decomposition of surface-bound SiH₃OC(CH₃)(CHC(CH₃)(O)) to adsorbed acetylacetonate and adsorbed SiH₃ on molybdenum (321), acac: acetylacetonate | RPBE//rev-vdW-DF2 (remark: not checked against measurements; a lower, chelated state may have been missed) | energy change of the surface reaction, each species adsorbed on its own -1.18 eV
C5H6(ad) → C5H5(ad) + H(ad) on the (101̄5) facet of Ru | rev-vdW-DF2 (remark: not checked against measurements) | energy change of the surface reaction, each species adsorbed on its own -0.51 eV